First-principles data

crystal	system	method	remark	electron affinity [eV]
InSbTe3	2D slab, bilayer, 180° twist, Te on top of Sb	PBE+D3(BJ)	doubtful	4.49
HfSeTe	2D slab, bilayer, 180° twist, Te on top of Hf	vdW-DF2	doubtful	5.07